According to RPBE on r2SCAN geometries, vacancy-mediated Ru diffusion in zirconium nitride (Fm-3m, #225) (on N's site, paired with a vacancy of N) (remark: not checked against measurements; activation energies built on it missed their lab check) has a migration barrier in all three dimensions of 2.83 eV and a maximum saddle-point energy of the dopant-moving jumps, with the lowest dopant–vacancy pair as zero of 1.67 eV. According to DFT (PBEsol), diffusion of the Al vacancy along the Σ3 (112)[1-10] symmetric tilt grain boundary in CsCl-type IrAl (remark: not checked against measurements) has a migration activation energy Ea,m parallel to [1-10] of 2.03 eV, a migration activation energy Ea,m parallel to [11-1] of 2.70 eV, a lowest activation energy for migration along the boundary minus that in the bulk of -0.42 eV and a migration barrier in the easiest direction minus the bulk's, plus the segregation energy of -0.07 eV.